Simulation summary

With M08-SO, we obtain for K2Li2ThO4 (space group C2/m) a calculated minimum direct band gap of 6.612 eV.